{"compound": "gaseous GeHBr3⁻", "system": "doublet, anion of: tribromogermane", "method": "ωB97X-D3(BJ)", "largest Br–Ge–H bond angle [°]": 100}